{"formula": "V6Ni16Si7", "sg": "Fm-3m", "xc": "PBE", "average volume per atom [Å3/atom]": 12}